Computed values

At the HSE06 level, a Nb_{C} center in cubic diamond (C) (charge -1, spin 1, about Td symmetry, nucleus: C with 4 C at 1.49 to 1.56 Å, 2.59 Å from the atom with the most spin, mean of 12 alike) shows a smallest-magnitude principal component of the carbon-13 HFC tensor of 26.2 MHz, an intermediate-magnitude principal value of the ¹³C hyperfine tensor of 26.4 MHz, a largest-magnitude principal value of the ¹³C hyperfine tensor of 29.9 MHz and a core-polarization correction to the ¹³C Fermi-contact hyperfine coupling of -0.29 MHz.
At the HSE06 level, Ir on Si's site in 4H-SiC in P63mc (4H polytype, charge 0, spin 1/2, on the hexagonal site of Si, about Cs symmetry, nucleus: C with 4 Si at 1.88 to 1.89 Å, 4.76 Å from the atom with the most spin, mean of 2 alike) shows a smallest-magnitude principal component of the carbon-13 HFC tensor of 16.8 MHz, an intermediate-magnitude principal value of the ¹³C hyperfine tensor of 16.8 MHz, a largest-magnitude principal value of the ¹³C hyperfine tensor of 21.6 MHz and a core-polarization correction to the ¹³C Fermi-contact hyperfine coupling of -1.31 MHz.